DFT results

According to r2SCAN shifted to the HSE06 gap, Na₃Np₂NbN₆ (space group P-1) has a refractive index at long wavelengths of 3.34, an electronic permittivity of 11.2, a refractive index at 589 nm of 2.82, a birefringence at long wavelengths of 1.583, a birefringence at 589 nm of 0.851 and an onset of direct absorption at 1 per μm of 1.03 eV. According to r2SCAN shifted to the HSE06 gap, Zr2RuPdSb2 (space group I-42d) has a refractive index at long wavelengths of 3.98, an electronic permittivity of 15.9, a refractive index at 589 nm of 5.49, a birefringence at long wavelengths of 0.022, a birefringence at 589 nm of 0.154 and an onset of direct absorption at 1 per μm of 1.82 eV. At the r2SCAN+rVV10 shifted to the HSE06 gap level, CuMn₂InSe₄ (space group I-42m) shows a refractive index at long wavelengths of 2.64, an electronic permittivity of 6.99, a refractive index at 589 nm of 3.07, a birefringence at long wavelengths of 0.026, a birefringence at 589 nm of 0.043 and an onset of direct absorption at 1 per μm of 1.97 eV. At the r2SCAN shifted to the HSE06 gap level, CsCdAsO₄ (space group P2₁/m) shows a refractive index at long wavelengths of 1.72, an electronic permittivity of 2.97, a refractive index at 589 nm of 1.75, a birefringence at long wavelengths of 0.045, a birefringence at 589 nm of 0.046 and a Abbe number of 42.